Q: What does HSE06 on r2SCAN geometries give for an O atom (bonded to 2 In and 2 Zn; to 3 In and 1 Zn without the defect; 2.02 Å from the defect) at an O vacancy (charge +2; the missing O was bonded to 2 In and 2 Zn; nearest metals Zn at 2.1 Å, In at 2.4 Å, In at 2.5 Å, Zn at 2.5 Å and In at 3.2 Å) in a-InGaZnO (In:Ga:Zn = 3:1:2) (remark: such values missed their lab check; a learned potential made the glass)?
A: The ¹⁷O quadrupolar coupling constant C_Q is 2.23 MHz.